Calculations on orthorhombic B14 Fe1 Mg1 (Imma) with r²SCAN yield a hole mass (along a) of 4.3 m_e, a hole mass (along c) of 8.8 m_e and a hole mass (along b) of 10 m_e.
Calculations on tetragonal Ag3 F7 Zn2 (I4/mmm) with r²SCAN yield a hole mass (in the ab plane) of 5.4 m_e.